{"compound": "Tl3InTiGeO10", "space_group": "Pmn2_1", "method": "HSE", "calculated minimum direct energy gap [eV]": 2.16, "calculated E_gap with SO coupling [eV]": 2.06, "ρ [g/cm3]": 8.56, "ΔE vs. competing phases [meV per atom]": 23}